At the r2SCAN+DMFT at 600 K with a fixed double counting level, tetragonal Mn4Ge (I4/m) (double counting: fixed, kelvin: 600) shows a DMFT magnetic-ion character of the band-edge states (lesser of the two edge values, 0 if there is no gap or a broad band defines it) of 0.00 %.